First-principles data

Within r²SCAN, Si in the symmetric tilt Σ3(112)/[1-10] GB of fcc Rh (substitutional at a Rh site 1.4 Å from the GB plane, one solute per 0.71 nm²) (remark: this method missed its lab check) is found to have a solute segregation energy, referenced to a substitutional site in bulk Rh (negative values favour segregation) of -0.41 eV.